DFT results

hydroxylated monoclinic HfO2(-111), with 2.3 terminal OH and 2.3 bridging OH per nm², surface Hf atom (bonded to 6 O, and to Cl of the adsorbate; 1.6 Å below the adsorbate-free surface's top heavy atom; one of 2 alike) beside intact adsorbed AlMeCl2, coverage 0.76 per nm² by r²SCAN ΔSCF on r²SCAN+rVV10 geometries (remark: its lab check passed, but had no case like this; a bond of the surface opens; less sure for a transition metal in a compound) => Hf 4f7/2 core-level shift with respect to the substrate line 0.17 eV, ΔBE_initial(Hf 4f7/2) vs. substrate peak 0.09 eV, Hf 4f7/2 core-level shift from the substrate line (final-state part only) 0.08 eV